Computed values

LAK gives CrPt7 (Fm-3m) (remark: doubtful) a spin polarisation near the Fermi level of -2.58 %.
r²SCAN gives Eu2Zn7Al (P-4m2) (+1% uniaxial strain parallel to [110]) a spin polarisation near the Fermi level of 47.56 %, a largest spin moment on one atom of 6.840 μB, an energy relative to the unstrained cell of 0.299 meV/atom and a uniaxial stress, positive in tension of 0.578 GPa.